1. isolated slab with 6 metal-atom layers built from bulk P42/nmc ZrO2 in the (101) orientation, indices on the 3.6×3.6×5.2 Å cell, (1×2) cell, no passivation, 2 Al_Zr and 1 V_O per 91 Å² supercell, dopants directly beneath the surface cation layer: r²SCAN on r²SCAN+rVV10 geometries (remark: the same calculation in r2SCAN+rVV10 missed its lab check; includes a move of the O vacancy to the surface) solute segregation energy E_segr from the film's mid-thickness (negative for favourable segregation) -0.512 eV per Al